Simulation summary

Crystal & Space group & Case & Functional & Result \\
\hline
Co2FeGe & Pm-3m & - & DFT-LDA & density of states within about 0.4 eV of the Fermi level 1.079 states/eV per atom; largest spin moment on one atom 2.778 μB \\
Rh2CuAl8 & C2/m & - & DFT (PBEsol) & density of states within about 0.4 eV of the Fermi level 0.300 states/eV per atom \\
A15 Mo3Pt & Pm-3n & cobalt incorporated on the platinum sublattice, sublattice concentration 1/8 & HSE12s & density of states within about 0.4 eV of the Fermi level 0.772 states/eV per atom; spin polarisation near the Fermi level -1.00 %; net spin moment of the cell 3.33 μB; largest spin moment on one atom 2.567 μB \\
Ti3N & R-3c & neutral Ti vacancy, 32-atom cell & DFT (PBEsol) & density of states within about 0.4 eV of the Fermi level 0.884 states/eV per atom \\
MgLa2Zn3Al4 & P-4m2 & neutral magnesium-on-aluminum antisite defect (site 2 of 3), 30-atom simulation cell & DFT (PBEsol) & density of states within about 0.4 eV of the Fermi level 0.359 states/eV per atom \\
Ca2RhPt3Ga4 & P-4m2 & - & HSE06 hybrid DFT & density of states within about 0.4 eV of the Fermi level 0.315 states/eV per atom \\
discandium carbide (Sc2C) & P-3m1 & - & SG4 & density of states within about 0.4 eV of the Fermi level 0.833 states/eV per atom \\
Sc3CoAl3Sn2 & P31m & neutral vacant aluminum site, 27-atom simulation cell & r2SCAN+rVV10 & density of states within about 0.4 eV of the Fermi level 0.383 states/eV per atom \\
Ti2Hf2MoC5 & R-3m & neutral interstitial boron atom, 40-atom simulation cell & HISS & density of states within about 0.4 eV of the Fermi level 0.183 states/eV per atom \\
Cu3AsSe4 & I-42m & antimony incorporated on the copper sublattice (site 2 of 2), sublattice concentration 1/12 & r2SCAN meta-GGA & density of states within about 0.4 eV of the Fermi level 0.437 states/eV per atom \\
LaHfNbN3 & P2_1/m & neutral hafnium-on-niobium antisite defect, 24-atom simulation cell & DFT (PBEsol) & density of states within about 0.4 eV of the Fermi level 0.325 states/eV per atom \\
Pd2AgCuIn & R3m & neutral silver-on-indium antisite defect, 35-atom simulation cell & r2SCAN meta-GGA & density of states within about 0.4 eV of the Fermi level 0.502 states/eV per atom \\